r2SCAN meta-GGA run on Ni₆In₂N (Fm-3m), Ge(In) center, substituted fraction x = 1/8 finished: lattice constant a = 7.503 Å, mean distance from the doped site to its 12 nearest neighbours = 2.576 Å, change in volume per atom = -1.129 %
HSEsol run on (010) NiTi surface (Pnma), 8.1 Å thick finished: density of states within about 0.2 eV of the Fermi level = 0.709 states/eV per atom
HSE06 hybrid DFT run on Ti₄GaC₂S (P-6m2), Hg(Ga) center, substituted fraction x = 1/4 finished: density of states within about 0.4 eV of the Fermi level = 0.246 states/eV per atom
optB88-vdW run on Hf₅TiN₅ (C2/m) finished: density of states within about 0.4 eV of the Fermi level = 0.404 states/eV per atom
TM run on MgScAlO₄ (Imma), v(Sc)⁰ center, supercell of 28 atoms finished: net spin moment of the cell = 3.001 μB, largest spin moment on one atom = 0.556 μB
sX-LDA run on Ga₂SSeTe (Cc) finished: computed band gap = 2.16 eV
optB86b-vdW run on ordered Sc₀.₇₅Al₀.₂₅N (P-43m) finished: volume = 13.4 Å³/atom
r2SCAN meta-GGA run on Hf₃Ti₂W₃C₄ (P3m1), Ti(Hf)⁰ center (site 3 of 3), supercell of 48 atoms (remark: doubtful: the cells may differ in a second way, such as a distortion that only some of them made, so their differences needn't come from the stated change) finished: largest shift of a host atom = 0.139 Å
mBEEF run on CoGa2S4 (I-4) finished: largest spin moment on one atom = 2.425 μB
HSE12 run on (11-20) Cd₃HgS₂Se₂ surface (R3m), 8.4 Å thick finished: computed band gap = 2.40 eV
r2SCAN meta-GGA run on (110) MnAu₂Sn₆ surface (Immm), 11.1 Å thick finished: mean distance to the nearest neighbour = 2.834 Å, distance between the film's outermost nuclei = 9.310 Å, shortest distance between two atoms = 2.800 Å
HISS run on KAg2VO4 (I-42m), (100) surface, 14.5 Å film finished: computed smallest direct gap = 3.369 eV
LAK run on Hf3CoSi3 (C2/m) (remark: doubtful: it includes the strain energy of another functional's geometry) finished: formation energy = -0.74 eV/atom
PBEsol+DMFT run on TiMo2VS8 (P3m1), Se substituting for S (site 2 of 8), 1 in 24 finished: largest lasting moment of a d shell in the paramagnet = 0.508 μB, largest instantaneous moment of a d shell = 1.815 μB
r2SCAN meta-GGA run on Ti₆RuAlC₄ (P-6m2), Ru(Ti)⁰ center (site 1 of 3), supercell of 48 atoms finished: mean outward shift of the defect site's first shell of neighbours = 0.015 Å, largest shift of a host atom = 0.059 Å
BLYP+D3 run on (100) NaMg₂AlSe₄ surface (I-42m), 6.3 Å thick finished: ionization potential = 4.88 eV
HISS run on Hf₂VS₄Te₂, P(S) center (next to 1 Hf and 2 V) in a sheet, substituted fraction x = 1/12 (remark: doubtful: this k-mesh is coarse for a metal) finished: work function = 6.36 eV
PET-OMat-S (machine-learned potential) run on Pd₃S (Cmcm), Ag(Pd) center (9-fold site), substituted fraction x = 1/24 finished: substitution energy = 0.23 eV
DFT (PBEsol) run on Ba2Zn (I4/mmm), (110) surface, 14.3 Å film finished: surface energy = 0.44 J/m2
HSE12s run on Sc3GeS2, (001) film, about 11 Å thick ({110} on the underlying cubic axes) finished: density of states within about 0.2 eV of the Fermi level = 0.360 states/eV per atom
DFT-LDA run on (001) Sr₅Ga₂ surface (C2/c), 4.0 Å thick (remark: doubtful: it includes the strain energy of another functional's geometry) finished: surface energy = 0.69 J/m2
DFT (PBEsol) run on In₄Ga₃N₇ (I-4m2) finished: computed gap between filled and empty levels = 0.149 eV, computed widest gap near the Fermi level = 0.239 eV
r2SCAN meta-GGA run on SrCoSeO6 (P312) finished: volume = 12.3 Å³/atom
HSE06 hybrid DFT run on Ag3Ga2AlSe6 (I-4), Sn substituting for Ga (site 2 of 3), 1 in 4 (remark: doubtful: a missing or small moment may come from starting with too little spin, or none) finished: computed widest gap near the Fermi level = 0.897 eV, computed gap between filled and empty levels = 0.000 eV, net spin moment of the cell = 0.000 μB, largest spin moment on one atom = 0.000 μB
TASK run on ordered Sn₀.₇₅Si₀.₂₅O₂ (Immm), v(Sn)⁰ center (site 1 of 2), supercell of 36 atoms finished: net spin moment of the cell = 4 μB, largest spin moment on one atom = 0.571 μB
HSE06 hybrid DFT run on CaLa₂Pt₂ (P4/mbm), v(Pt)⁰ center, supercell of 30 atoms finished: density of states within about 0.4 eV of the Fermi level = 0.692 states/eV per atom
HSE06 hybrid DFT run on Sr₂AlO₄ (I4/mmm) finished: density of states within about 0.2 eV of the Fermi level = 0.811 states/eV per atom
HSE06 hybrid DFT run on Zr2TiNbN4 (P4mm), (110) surface, 11.1 Å film finished: computed band gap = 0.00 eV
r2SCAN+D4 run on BaBi₂F₁₂ (P-1), isolated sheet, 1L finished: formation energy = -2.49 eV/atom
r2SCAN meta-GGA run on Sr₂Au₆Ge₃ (P31m), Ag(Au) center (3-fold site), substituted fraction x = 1/18 finished: lattice constant a = 7.850 Å, lattice constant c = 4.516 Å, mean distance from the doped site to its 3 nearest neighbours = 2.672 Å, change in volume per atom = 0.011 %
rVV10 run on CdPSe2S (C2/m), sheet, 2 layers finished: cleavage energy = 0.35 J/m2
r2SCAN meta-GGA run on La2Pd3TiSn4 (C222), In substituting for Sn (site 2 of 3), 1 in 12 finished: density of states within about 0.4 eV of the Fermi level = 0.517 states/eV per atom